{"compound": "the third transition state in the aqueous cleavage of the B-O bond of B(OH)2-OPO(OH)2 (a cluster model of borophosphosilicate glass) by acid hydrolysis with H3O⁺", "system": "3 further explicit waters, etchant at 1 mol/L, associative path; at this point: B-O breaks", "method": "B3LYP-D4/C-PCM", "B–O distance to the leaving group [Å]": 1.877, "imaginary frequency (absolute value) [cm^-1]": 196}
{"compound": "clean Ru(0001)", "system": "reaction Ru(chd)(CO)3 → Ru(chd)(CO)2* + CO* (Ru(chd)(CO)3 = tricarbonyl(1,3-cyclohexadiene)ruthenium), 1.01 nm² cell", "method": "rev-vdW-DF2//r2SCAN+rVV10", "remark": "not checked against measurements", "reaction energy before product desorption, relative to the separated reactants, with the surface annealed [eV]": -4.15}
{"compound": "p(2×2)-O/Ir(111) (0.25 ML, fcc hollow)", "system": "C atom (in C14H17Ru; bonded to 3 H and C) of the adsorbed product of the step Ru(EtCp)2 → C14H17Ru* + H* (Ru(EtCp)2 dissociates at a C-H bond of an ethyl's CH3), coverage 0.98 per nm²", "method": "RPBE ΔSCF on r2SCAN+rVV10 geometries", "remark": "its lab check passed, but had no case like this; the product may have lower forms", "binding energy of the C 1s photoemission line (zero at the Fermi level, calibrated using one measured line) [eV]": 284.29}
{"compound": "interstitial N in a stack of monoclinic HfO2(010) between W(110) electrodes with 5.6 more O per nm²", "system": "1.7 Å from the electrode's outer plane at interface 1, 9.4×10¹³ per cm²", "method": "DFT-PBEsol", "remark": "one site in one model; the defect moves or rebonds away from this site", "Bader electron transfer from the defect to the electrode": -1.20, "net atomic charge of N from Bader analysis [e]": -1.47}
{"compound": "Sr-doped, O-deficient anatase TiO2 (1 Sr_Ti + 1 V_O in 16 f.u.)", "system": "lowest arrangement found, stress-free, space group Pm, the ideal anatase cell's axes a ≤ b", "method": "DFT (LDA)", "remark": "the same calculation in PBEsol on the r2SCAN+rVV10 structure missed its lab check", "a-axis high-frequency permittivity ε∞": 6.34, "ion-clamped dielectric constant along b": 6.07, "optical dielectric constant along the c axis": 5.77}
{"compound": "pristine (0001) facet of α-phase Al2O3", "system": "surface Al atom (bonded to 5 O; 1.6 Å below the adsorbate-free surface's top heavy atom) beside reacted NbCl5 (split into Cl4Nb (on Al and O) and Cl (on Al)), coverage 0.73 per nm²", "method": "r2SCAN on r2SCAN+rVV10 geometries", "remark": "other products may be lower", "ground-state QTAIM charge of Al [e]": 2.50, "Bader charge of Al with the core hole (hole charge included) [e]": 2.94}
{"compound": "alpha-quartz SiO2", "space_group": "P3221", "system": "Al on Si's site next to a vacancy of O, charge 0, spin 1/2, about C1 symmetry, nucleus: O with 1 Si at 1.60 Å and 1 Al at 1.69 Å, 3.93 Å from the atom with the most spin", "method": "DFT-HSE06", "remark": "this charge is never the stable one", "p-orbital spin population in the atom's PAW sphere [electrons]": 0.010}
{"compound": "monoclinic hafnium oxide", "space_group": "P21/c, monoclinic", "system": "interstitial carbon (C_{i}), charge +1, spin 1/2, about C1 symmetry, nucleus: O with 1 C at 1.42 Å and 3 Hf at 2.17 to 2.38 Å, 1.42 Å from the atom with the most spin", "method": "r2SCAN on HSE06 geometries", "remark": "in a test radical the isotropic part was over 25% off the all-electron value", "isotropic ¹⁷O hyperfine constant A_iso [MHz]": -28.1, "uniaxial hyperfine constant b of the oxygen-17 nucleus (A∥ = a + 2b) [MHz]": -15.0}